{"formula": "single oxygen vacancy with an added NH unit near the amorphous Al₂O₃/amorphous InGaZn₄O₇ heterointerface", "case": "0.2 Å deep in a-Al₂O₃, measured from interface 1", "xc": "DFT-HSE06", "remark": "one site in one model; a metastable level; the glass itself may hold the carrier; the passivant doesn't stay bonded at the defect; this method missed its lab check", "trap energy ET − EV for the +2/+1 transition, with respect to the a-InGaZn₄O₇ valence band [eV]": 0.98, "trap energy ET − EV for the +1/0 transition, with respect to the a-InGaZn₄O₇ valence band [eV]": 0.85, "trap energy ET − EV for the -1/-2 transition, with respect to the a-InGaZn₄O₇ valence band [eV]": 2.08}
{"formula": "interstitial H near the interface of amorphous HfO2 on amorphous InGaZn4O7", "case": "0.7 Å into the amorphous HfO2 from interface 2, bonded to 1 O at charge +1, bonded to 1 In + 1 Zn at charge -1", "xc": "DFT-HSE06", "remark": "one site in one model; one charge is only metastable; its depth differs with its charge; this method missed its lab check", "trap energy ET − EV for the +1/-1 transition, with respect to the a-InGaZn₄O₇ valence band [eV]": 3.55, "energy from the +1/-1 transition level up to the amorphous InGaZn₄O₇ CBM [eV]": -1.08, "trap energy ET − EV for the +1/-1 transition, with respect to the a-HfO₂ valence band [eV]": 3.55, "energy from the +1/-1 transition level up to the amorphous HfO₂ CBM [eV]": 2.01}